First-principles data

formula & symmetry & functional & result \\
\hline
Sc4SiSe3 & I4/mmm & r²SCAN & mean Bader charge (Sc) 1.60 e; mean Bader charge (Si) -1.97 e; mean Bader charge (Se) -1.48 e \\
Tl3Mn2CrSe6 & C2/m & r²SCAN & mean Bader charge (Tl) 0.54 e; mean Bader charge (Mn) 1.19 e; mean Bader charge (Cr) 1.26 e; mean Bader charge (Se) -0.88 e \\
calcite-type MgCO$_3$ & - & r²SCAN & mean Bader charge (Mg) 1.78 e; mean Bader charge (C) 2.39 e; mean Bader charge (O) -1.39 e \\
Ca8RhZn2 & C2/m & r²SCAN & mean Bader charge (Ca) 1.13 e; mean Bader charge (Rh) -3.58 e; mean Bader charge (Zn) -2.75 e \\
La$_2$Ir$_7$ & P6$_3$/mmc, hexagonal & r²SCAN & mean Bader charge (La) 1.60 e; mean Bader charge (Ir) -0.46 e \\
Ba$_2$PtAg$_3$Sn$_4$ & P$\bar{4}$m2, tetragonal & r²SCAN & mean Bader charge (Ba) 1.30 e; mean Bader charge (Pt) -1.12 e; mean Bader charge (Ag) -0.50 e; mean Bader charge (Sn) 0.00 e \\
Y$_6$Te$_3$SeS$_2$ & C2/m, monoclinic & r2SCAN+rVV10 & mean Bader charge (Y) 1.64 e; mean Bader charge (Te) -1.44 e; mean Bader charge (Se) -1.70 e; mean Bader charge (S) -1.91 e \\
Hf$_3$CoC & Cmcm, orthorhombic & r²SCAN & mean Bader charge (Hf) 1.41 e; mean Bader charge (Co) -2.00 e; mean Bader charge (C) -2.23 e \\
Mg$_3$Mn$_4$O$_7$ & Immm, orthorhombic & r2SCAN+U & mean Bader charge (Mg) 1.75 e; mean Bader charge (Mn) 1.47 e; mean Bader charge (O) -1.59 e \\
Cs$_2$SnTe$_3$O$_{12}$ & R$\bar{3}$m, rhombohedral & r²SCAN & mean Bader charge (Cs) 0.91 e; mean Bader charge (Sn) 2.67 e; mean Bader charge (Te) 3.51 e; mean Bader charge (O) -1.25 e \\
Sc4ZrIn2 & P-1 & r²SCAN & mean Bader charge (Sc) 1.04 e; mean Bader charge (Zr) -0.20 e; mean Bader charge (In) -1.97 e \\
TmRuB$_2$ & Pnma, orthorhombic & r²SCAN & mean Bader charge (Tm) 1.61 e; mean Bader charge (Ru) -0.40 e; mean Bader charge (B) -0.60 e \\